Simulation summary

With DFT (PBEsol), we obtain for F substituting for O (site 3 of 4) in HfTi3O8 (space group P2) (12.5% F) a total spin magnetic moment of the cell of 1 μB and a largest local magnetic moment (spin contribution) of 0.313 μB.